Calculated properties

Compound & Space group & System & Functional & Remark & Result \\
\hline
Sn2SiGe3 & Imm2 & - & GFN1-xTB (tight binding) & - & volume 26.5 Å³/atom \\
AuSnSb & P2₁3, cubic & - & BLYP & doubtful: it includes the strain energy of another functional's geometry & energy of formation -0.01 eV/atom \\
GaAlNAs & P3m1, trigonal & under 6 GPa & TM & - & density of states within about 0.2 eV of the Fermi level 0.134 states/eV per atom \\
Mg3Pt2Cu & Cmmm & - & PET-OMat-S (machine-learned potential) & - & energy of formation -0.60 eV/atom \\